Ag₂HgSiS₄ (I-42m) / r²SCAN / density: 5.31 g cm⁻³ / decomposition energy (negative if stable): 11 meV atom⁻¹ / cohesive energy of the solid: 3.24 eV/atom
KSmSe₂ (R-3m) / DD-r2SCANH (remark: 4f levels left out) / computed E_gap: 3.3 eV